Simulation summary

Within HSE06, interstitial oxygen near the interface of SiO₂ with Si₀.₅Ge₀.₅(001) pseudomorphically strained to Si (d = 0.8 Å from interface 2 into Si₀.₅Ge₀.₅, q = 0: 2 Si neighbours, q = -2: 2 Si neighbours) (remark: one site in one model; one charge is only metastable; the defect moves or rebonds away from this site; not converged with the cell's size; its depth differs with its charge; this method missed its lab check) is found to have a transition level above valence band of Si0.5Ge0.5 (0/-1) of 3.07 eV, a transition level below conduction band of Si0.5Ge0.5 (0/-1) of -2.33 eV, a transition level above valence band of amorphous SiO2 (0/-1) of 7.68 eV, a transition level below conduction band of amorphous SiO2 (0/-1) of -0.21 eV, a transition level above valence band of Si0.5Ge0.5 (0/-2) of 1.89 eV and a transition level below conduction band of Si0.5Ge0.5 (0/-2) of -1.15 eV.